DFT results

compound; symmetry; method; me* [m₀]
ScAl3O6; P-3m1; TPSS; 0.40
ScAlO3; I4/mcm; PBE; 1.24